Q: What does transition-state theory on rev-vdW-DF2//r2SCAN+rVV10 give for the reaction Ru(tmm)(CO)3 → Ru(tmm)(CO)2* + CO (Ru(tmm)(CO)3 = tricarbonyl(trimethylenemethane)ruthenium) on GaN(0001) with every outermost Ga atom capped, 75% by OH and 25% by H2O (1.05 nm² supercell, gas pressure 10 Pa) (remark: this method missed its lab check on sticking probabilities; the polar slab has an unscreened field; the slab has a lower form)?
A: The log10 of the net rate per site in s⁻¹, ignoring competing reactions (150 °C) is -16.2, the log10 of the net rate per site in s⁻¹, ignoring competing reactions (250 °C) is -13.1, the log10 of the net rate per site in s⁻¹, ignoring competing reactions (350 °C) is -11.0 and the log10 of the net rate per site in s⁻¹, ignoring competing reactions (450 °C) is -9.4.

Task: estimate the transition-state theory on rev-vdW-DF2//r2SCAN+rVV10 result for the reaction O-H* + Ru(acac)3 → O-Ru(acac)2* + Hacac (Ru(acac)3 = tris(acetylacetonato)ruthenium) at a full inhibitor layer of acetic acid (bound by AcOH + OH* → C2H3O2* + H2O; 3.4 per nm²), less one molecule per cell, on a-SiO2 with an OH site density of 4.1 sites/nm² (1.45 nm² supercell, gas pressure 10 Pa) (remark: not checked against measurements; crowded by its periodic images; from a constrained structure, not a true saddle; one patch of a glass that a learned potential made; the slab has a lower form; the top may be a constrained point on the way into the layer; with estimated vibrations).
Answer: log10 of the net rate per site in s⁻¹, ignoring competing reactions (150 °C) -14.3, log10 of the net rate per site in s⁻¹, ignoring competing reactions (250 °C) -12.5 and log10 of the net rate per site in s⁻¹, ignoring competing reactions (350 °C) -11.3

Q: What does transition-state theory on HSE06-D3(BJ)//r2SCAN+rVV10 give for the reaction O-H* + Mo(PhEt)2 → O-Mo(PhEt)(PhEt·H)* (Mo(PhEt)2 = bis(ethylbenzene)molybdenum) on amorphous WO3 with 4.1 OH/nm² (model of the native oxide on W) (1.46 nm² supercell, gas pressure 10 Pa) (remark: r2SCAN+rVV10 missed its lab check on sticking probabilities; a lower path may exist; a spin crossing wasn't calculated; an electron probably moves on adsorption; its electronic state is in doubt; one patch of a glass that a learned potential made; the adsorbed molecule is an ion; the path runs on past a lower product; the path was followed in a higher electronic state; the product can fall back, so it assumes a further step that takes 1 s; with estimated vibrations)?
A: The log10 of the net rate per site in s⁻¹, ignoring competing reactions (150 °C) is -7.2, the log10 of the net rate per site in s⁻¹, ignoring competing reactions (250 °C) is -7.2, the log10 of the net rate per site in s⁻¹, ignoring competing reactions (350 °C) is -8.6 and the log10 of the net rate per site in s⁻¹, ignoring competing reactions (450 °C) is -9.6.

Q: What does transition-state theory on r2SCAN+rVV10 give for the reaction LaCp3 → LaCp3* (between the inhibitors; LaCp3 = tris(cyclopentadienyl)lanthanum) at a full inhibitor layer of (dimethylamino)trimethylsilane (bound by SiMe3(NMe2) → SiC5H14N* + ½ H2; 2.0 per nm²) on bare W(110) surface (1.48 nm² supercell, gas pressure 10 Pa) (remark: not checked against measurements; from a constrained structure, not a true saddle; may include the layer's own decomposition; other bonds change too; the inhibitors move aside, over an unknown barrier; the product can fall back, so it assumes a further step that takes 1 s; the top is only an upper limit; the top may be a constrained point on the way into the layer; with estimated vibrations)?
A: The log10 of the net rate per site in s⁻¹, ignoring competing reactions (150 °C) is 4.1.

Q: What does transition-state theory on HSE06-D3(BJ)//r2SCAN+rVV10 give for the reaction O-H* + InMe3 → O-InMe2* + CH4 (InMe3 = trimethylindium) at a full inhibitor layer of aniline (bound by aniline + OH* → C6H6N* + H2O; 4.2 per nm²), less one molecule per cell, on a-HfO2 with an OH site density of 6.7 sites/nm² (1.19 nm² supercell, gas pressure 10 Pa) (remark: not checked against measurements; one patch of a glass that a learned potential made; with estimated vibrations)?
A: The log10 of the net rate per site in s⁻¹, ignoring competing reactions (150 °C) is 1.7, the log10 of the net rate per site in s⁻¹, ignoring competing reactions (250 °C) is 0.8 and the log10 of the net rate per site in s⁻¹, ignoring competing reactions (350 °C) is 0.3.

Task: estimate the transition-state theory on r2SCAN+rVV10 result for the reaction HfCl4 → HfCl3* + Cl* at a full inhibitor layer of trimethoxy(propyl)silane (bound by Si(nPr)(OMe)3 → SiC6H15O3* + ½ H2; 1.4 per nm²), less one molecule per cell, on bare Co(0001) surface (1.47 nm² supercell, gas pressure 10 Pa) (remark: not checked against measurements; from a constrained structure, not a true saddle; the product can fall back, so it assumes a further step that takes 1 s; with estimated vibrations).
Answer: log10 of the net rate per site in s⁻¹, ignoring competing reactions (150 °C) 0.2, log10 of the net rate per site in s⁻¹, ignoring competing reactions (250 °C) 0.4 and log10 of the net rate per site in s⁻¹, ignoring competing reactions (350 °C) 0.5

Q: What does transition-state theory on r2SCAN+rVV10 give for the reaction aniline → NHPh* + H* (by N-H scission) on H-capped germanium (100)-(2×1) surface, one H on each atom of the dimers (1.28 nm² supercell, gas pressure 10 Pa) (remark: this method missed its lab check on sticking probabilities; the product can fall back, so it assumes a further step that takes 1 s)?
A: The log10 of the net rate per site in s⁻¹, ignoring competing reactions (150 °C) is -13.4, the log10 of the net rate per site in s⁻¹, ignoring competing reactions (250 °C) is -13.5, the log10 of the net rate per site in s⁻¹, ignoring competing reactions (350 °C) is -13.5 and the log10 of the net rate per site in s⁻¹, ignoring competing reactions (450 °C) is -13.5.

Task: estimate the transition-state theory on HSE06-D3(BJ)//r2SCAN+rVV10 result for the reaction O-H* + Hf(NMe2)4 → O-Hf(NMe2)3* + HNMe2 (Hf(NMe2)4 = tetrakis(dimethylamido)hafnium) at a full inhibitor layer of (dimethylamino)trimethylsilane (bound by SiMe3(NMe2) + H* → SiC3H9* + C2H7N; 2.8 per nm²) on hydroxylated (0001) surface of wurtzite ZnO with 5.6 bridging OH groups per nm² (1.44 nm² supercell, gas pressure 10 Pa) (remark: not checked against measurements; the polar slab has an unscreened field; with estimated vibrations).
Answer: log10 of the net rate per site in s⁻¹, ignoring competing reactions (150 °C) -37.4, log10 of the net rate per site in s⁻¹, ignoring competing reactions (250 °C) -31.7 and log10 of the net rate per site in s⁻¹, ignoring competing reactions (350 °C) -27.8